First-principles data

Q: What does HSE06 give for interstitial H near the a-Al2O3/a-SiO2 interface (4.3 Å into the amorphous SiO2 from interface 2, bonded to 1 O at charge +1, bonded to 1 Si at charge -1) (remark: one site in one model; a metastable level; its rebonding leaves an atom further out short of a bond; the H stays a proton, with its electrons on the stack's own atoms; its depth differs with its charge; this method missed its lab check; includes rebonding)?
A: The vertical charge transition level above the VBM of amorphous Al2O3 (charge 0 → +1) is 1.51 eV, the relaxation energy after the vertical transition from charge 0 to +1 is 3.15 eV and the total mass-weighted displacement, +1/0 is 9.7 amu^½ Å.